Calculations on Al$_{0.83}$Sc$_{0.17}$N in the wurtzite structure with 4.17% of its cations and 4.17% of its nitrogen atoms removed to form compensating vacancies (stress-free, one quasi-random Al38Sc8N46 cell) with r2SCAN+rVV10 (remark: the same calculation in HSE06 missed its lab check) yield a calculated band gap (counting any defect levels) of 1.16 eV. Calculations on anatase-phase TiO$_2$ with 2 Ti replaced by P and 2 O replaced by N in a cell of 8 formula units (lowest arrangement found, stress-free, space group P21) with LDA (remark: not checked against measurements) yield a calculated band gap of 1.87 eV.